freestanding (001)-oriented ZrO2 thin film 6 cation layers thick, cut from the ferroelectric orthorhombic Pca2_1 phase, polar axis c, with 1 × (O replaced by 2 F) on each face per 27 Å² cell, faces named by its polarization as cut / r²SCAN+rVV10 (remark: not checked against measurements; the film left that phase as it relaxed, and what it became depends on the search) / surface excess stress per side of the slab, parallel to the 5.06 Å cell axis (negative if compressive): -1.54 N/m / surface excess stress per side of the slab, at right angles to the 5.06 Å cell axis (negative if compressive): 2.12 N/m / absolute in-plane excess shear stress per surface parallel to the 5.06 Å cell edge: 0.76 N/m